Calculated properties

1. VMoCr2N4 [P-6m2], -0.75% biaxial strain parallel to (0001): r2SCAN+rVV10 DOS near E_F (about ±0.2 eV) 0.453 states/eV per atom, strain-induced change in total energy 2.170 meV/atom, direction-averaged in-plane stress σ_ip (positive for tension) -5.639 GPa
2. Al5Ni4Co [P3m1], at p = 2 GPa: DFT (LDA) DOS near E_F (about ±0.2 eV) 0.710 states/eV per atom, spin polarization near the Fermi level -20.99 %, largest local magnetic moment (spin contribution) 0.884 μ_B
3. Al3MoRu2 [P4/mmm]: DFT (LDA) DOS near E_F (about ±0.2 eV) 0.620 states/eV per atom
4. Ta7Pt6 [R-3m]: DFT-r2SCAN average volume per atom 16.7 Å3/atom
5. Pd3V [P6_3/mmc], (0001) in-plane biaxial strain of +1.5%, no out-of-plane cell relaxation: DFT-PBEsol strain-induced change in total energy 9.158 meV/atom, direction-averaged in-plane stress σ_ip (positive for tension) 6.746 GPa
6. Al5In2As4P3 [R3m], at p = 0.5 GPa: DFT-HSE06 theoretical smallest valence-to-conduction band gap at the same k-point 1.906 eV
7. Ga2PdPt3Lu2 [P3m1]: HISS DOS near E_F (about ±0.2 eV) 0.415 states/eV per atom
8. Ru2YP2 [P4/nmm]: DFT-r2SCAN average volume per atom 15.8 Å3/atom
9. Zr4P3O [Cmmm]: MS-PBEl DOS near E_F (about ±0.2 eV) 0.519 states/eV per atom
10. FeKF6 [R-3]: MS1 E_form -2.14 eV per atom
11. Mn7Si [Fm-3m]: DFT-r2SCAN DOS near E_F (about ±0.2 eV) 0.910 states/eV per atom, spin polarization near the Fermi level -55.36 %, largest local magnetic moment (spin contribution) 3.710 μ_B
12. FeScC2 [Amm2]: DFT-HSE06 DOS near E_F (about ±0.2 eV) 0.263 states/eV per atom, spin polarization near the Fermi level -46.19 %, largest local magnetic moment (spin contribution) 2.033 μ_B